- CePd3In2 [Pnma]: r2SCAN shear modulus of elasticity 31 GPa, Young's modulus E 85 GPa